mBEEF gives an isolated sheet of orthorhombic vanadium disulfide (space group Cmce) (2L) a magnetic moment of 0.33 μB/atom.
hybrid DFT (HSE06) predicts that the (1 0 0) facet of monoclinic TiHf2N3 (space group P21/m) (16.2 Å slab) has a density of states within about 0.2 eV of the Fermi level of 0.289 states/eV per atom.
hybrid DFT (HSE06) predicts that the (1 1 0) facet of cubic SnNi2Zr (space group Fm-3m) (6.6 Å slab) has a density of states within about 0.2 eV of the Fermi level of 0.458 states/eV per atom.
DFT-PBEsol gives orthorhombic Bi2MgBa2 (space group Cmc21) an electron effective mass of 0.09 m_e.
rVV10 predicts that an isolated sheet of monoclinic ordered MoSe0.5Te1.5 (space group Pm) (1-layer) has a cleavage energy of 0.42 J/m2.
DFT-PBEsol predicts that a neutral Sc vacancy (site 1 of 2) in Sc2SbTe (space group R3m) (28-atom cell, from the pure elements) has a formation energy of 1.95 eV.
DFT-PBEsol predicts that neutral Mo on the As site (site 1 of 2) in hexagonal Mo3Rb2As3 (space group P-6m2) (32-atom cell, chemical potentials of the pure elements) has a formation energy of 4.10 eV.
ωB97X gives trigonal RbSe (space group P31m) a computed widest gap near the Fermi level of 6.207 eV and a computed gap between filled and empty levels of 6.207 eV.
r2SCAN+D3(BJ) predicts that a neutral Mg vacancy defect in hexagonal SnLaMg (space group P63/mmc) (simulation box of 36 atoms) has a density of states within about 0.4 eV of the Fermi level of 0.487 states/eV per atom.
DFT-PBEsol predicts that cubic AuPd7 (space group Fm-3m) has a lattice constant a of 7.806 Å.
r2SCAN+rVV10 gives the (1 0 0) facet of orthorhombic MoWVGe6 (space group Fmm2) (4.6 Å slab) a work function of 4.56 eV.
HSE12s predicts that tetragonal Ga2CuAsTe2 (space group I-4m2) has a computed smallest direct gap of 1.038 eV.